Calculated properties

Formula, Symmetry, Functional, Result
Li₂Sr₂ScAlN₄, P2₁, DFT-r2SCAN, average volume per atom 13.8 Å³ per atom
K₆Tl₃Hg₁₀VS₂₀, C2, DFT-r2SCAN, net spin moment 0.00 μ_B/atom